Simulation summary

Q: What does rev-vdW-DF2//r2SCAN+rVV10 give for the reaction HF(g) → HF(surface, split or whole) on GaN(10-10) (one NH2 per top Ga, one H per top N) after HF adsorption of 2.0 nm⁻² (surface area of 0.99 nm² per cell) (remark: not checked against measurements)?
A: The coverage-averaged reaction energy, 0 → this coverage is -1.35 eV and the average reaction energy from 1.0 per nm² to this coverage is -1.42 eV.